Simulation summary

Calculations on Sc2In2Se (R-3m) with DFT (PBEsol) yield a formation energy of -0.79 eV/atom.
Calculations on MgCd$_3$S$_4$ (P$\bar{4}$3m, No. 215) with HSEsol yield a magnetic moment of 0.00 μB/atom.
With HSE06 hybrid DFT, we obtain for Ba$_3$Lu$_2$O$_6$ (Cmce, No. 64) a calculated least direct gap of 3.87 eV and a calculated band gap with spin-orbit coupling of 3.87 eV.
With r2SCAN, from the optical spectrum, we obtain for Fe$_8$Zn (I4/mmm, No. 139) a plasma energy of the free electrons of 5.97 eV.
Calculations on the (110) surface of Ca3YZn4 (P4/mmm) with r2SCAN meta-GGA yield a work function of 3.21 eV.
With r2SCAN+rVV10, we obtain for Zr$_3$Bi$_2$Sb (Cmcm, No. 63) a width of the hyperbolic range of photon energy of 0.00 eV, a chroma C* of 3, a lightness L* of 76, a redness a* of 0.00, a yellowness b* of 3 and a least plasma energy over polarisations of 2.18 eV.
With r2SCAN meta-GGA, we obtain for Li$_2$VF$_4$ (Imma, No. 74) a volume of 10.5 Å³/atom.
With r2SCAN+rVV10, we obtain for the (332) facet of W$_2$Si (I4/mcm, No. 140) a work function of 4.62 eV.
Calculations on AcHf$_2$N$_3$ (Immm, No. 71) with r2SCAN meta-GGA yield a magnetic moment of 0.00 μB/atom.
With r2SCAN+U, with HSE06's ε∞, we obtain for Y$_3$WO$_7$ (Cmcm, No. 63) a static dielectric constant of 49.9.
With r2SCAN meta-GGA, we obtain for LaRhSi (P213) a resistivity at 300 K of a square wire 8 nm wide in r2SCAN, with any correction for spin-orbit coupling of 114.4 μΩ cm, a Drude lifetime of the electrons at 300 K in r2SCAN, with any correction for spin-orbit coupling of 13.4 fs, a phonon-limited resistivity at 77 K by Ziman's formula in r2SCAN, with any correction for spin-orbit coupling of 13.59 μΩ cm, a plasma energy in r2SCAN, with any correction for spin-orbit coupling of 2.23 eV, a rise of the phonon-limited resistivity with temperature at 300 K of 0.357 % per K and a ratio of the highest to the lowest resistivity by direction in r2SCAN, with any correction for spin-orbit coupling of 1.00.
Calculations on HfTi$_3$C$_4$ (Pm$\bar{3}$m, No. 221) with r2SCAN meta-GGA yield a calculated band gap of 0.00 eV.
Calculations on the (100) facet of CaIr$_2$Al$_{10}$ (Cmcm, No. 63) with r2SCAN meta-GGA yield a surface energy of 1.13 J/m2.
As measured, SiC (3C, F-43m) has a smallest direct gap of 6.0 eV (298 K). Calculations on 4H-carborundum (P6$_3$mc, No. 186) with HSE06 hybrid DFT yield a calculated least direct gap of 4.37 eV.
With r2SCAN+rVV10, we obtain for the (101) surface of Be5Te3Se2 (I-4m2) a surface energy of 0.69 J/m2.
Calculations on ilmenite-type MgSnO3 (R-3) (temperature: 300, mass of: Mg, mass: 65.4) with Boltzmann equation in r2SCAN, with Mg's mass set to 65.4 yield a mean lattice thermal conductivity at 300 K by the Boltzmann equation in r2SCAN, with one element's mass changed of 12.47 W/(m K), a lattice thermal conductivity in its best direction at 300 K by the Boltzmann equation in r2SCAN, with one element's mass changed of 12.77 W/(m K), a lattice thermal conductivity in its worst direction at 300 K by the Boltzmann equation in r2SCAN, with one element's mass changed of 11.88 W/(m K), a ratio of the best direction's lattice thermal conductivity to the worst's at 300 K by the Boltzmann equation in r2SCAN, with one element's mass changed of 1.08, a mean lattice thermal conductivity with one isotope of each element at 300 K by the Boltzmann equation in r2SCAN, with one element's mass changed of 12.76 W/(m K) and a mean width of the phonons, as a share of their frequency, at 300 K by the Boltzmann equation in r2SCAN, with one element's mass changed of 1.51 %.
With r2SCAN meta-GGA, we obtain for kesterite Cu$_2$BeSnS$_4$ (temperature: 300) a lattice thermal conductivity in its best direction at 300 K by the Boltzmann equation in r2SCAN of 6.97 W/(m K), a mean lattice thermal conductivity with one isotope of each element at 300 K by the Boltzmann equation in r2SCAN of 7.01 W/(m K), a share of the heat-carrying phonons' scattering that is by four-phonon collisions at 300 K by the Boltzmann equation in r2SCAN of 13.2 %, a free path beyond which half of the heat is carried at 300 K by the Boltzmann equation in r2SCAN of 134.5 nm, a lattice thermal conductivity along a at 300 K by the Boltzmann equation in r2SCAN of 6.91 W/(m K) and a lattice thermal conductivity along b at 300 K by the Boltzmann equation in r2SCAN of 6.91 W/(m K).
Calculations on TiSnO4 (Cmmm) with strained cells' levels (r2SCAN, without spin-orbit coupling) yield a holes' deformation potential of 1.2 eV.
Calculations on the (001) surface of Ba2P7Cl (P21/m) with r2SCAN meta-GGA yield a surface energy of 0.24 J/m2.
Calculations on La$_3$Re$_2$O$_{10}$ (C2/m, No. 12) with r2SCAN with the gap of HSE06, with independent particles yield a film's extinction coefficient k at 248 nm of 1.14 and a film's refractive index n at 248 nm of 2.07.
With r2SCAN, from the elastic constants, we obtain for BaZnCl$_4$ (Pbcn, No. 60) a longitudinal sound speed of a polycrystal of 3.57 km/s, a shear sound speed of a polycrystal of 1.82 km/s and a Debye temperature from the elastic constants of 197 K.
When Cu8GeS6 (Pmn21) is measured, the formation enthalpy is -429 kJ/mol (298 K, EMF). With r2SCAN meta-GGA, we obtain for Cu8GeS6 (Pna21) a formation energy of -0.24 eV/atom.
With r2SCAN, from the optical spectrum, we obtain for ThCu6Al6 (Immm) a plasma energy of the free electrons of 5.30 eV.
Calculations on Ca2HoZn3 (P4/mmm) with r2SCAN meta-GGA yield a formation energy of -0.29 eV/atom.